trigonal Pd₅Pb [P3̄m1]
functional: r2SCAN meta-GGA
density: 12.63 g/cm³
energy above competing phases: 12 meV/atom
cohesive energy: 4.09 eV/atom
states at Fermi level: 0.76 per eV per atom

monoclinic MoZn₄In₈Sn₃Sb₁₅O [Pm]
functional: r2SCAN+rVV10
energy of formation: -0.10 eV/atom